Computed values

PET-OMat-S (machine-learned potential) gives Al$_7$P$_2$As$_5$ (space group R3m) a volume of 22.7 Å³ per atom.